{"compound": "Nb3AsP2", "space_group": "Cm", "method": "DFT (LDA)", "remark": "doubtful: the average over energy may be far from the value at the Fermi level itself, and can even change the other way", "D(E) averaged from about 0.4 eV below to about 0.4 eV above EF [states/eV per atom]": 0.301}
{"compound": "TiZrBa2O6", "space_group": "P4/mmm", "system": "+1.6% uniaxial strain along [110]", "method": "DFT-r2SCAN", "lattice parameter a [angstrom]": 4.145, "c lattice constant [angstrom]": 8.142, "D_calc [g/cm³]": 6.052, "average nearest-neighbor distance ⟨dNN⟩ [angstrom]": 2.187, "shortest O–X distance (X in the first shell) [angstrom]": 1.938, "longest O–neighbour distance in the first coordination sphere [angstrom]": 2.133}
{"compound": "HfSSe", "space_group": "Pm", "system": "-1.5% biaxial strain in the (001) plane, other dimensions held", "method": "MACE-MPA-0+D3(BJ) (machine-learned potential)", "strain energy [meV per atom]": 5.181, "⟨σ∥⟩ (tension positive) [GPa]": -2.540}
{"compound": "HfCl4", "space_group": "P2/c", "method": "PET-OMAD-S+D3(BJ) (machine-learned potential)", "remark": "without LO-TO splitting", "highest-frequency Γ mode without LO–TO splitting [1/cm]": 388}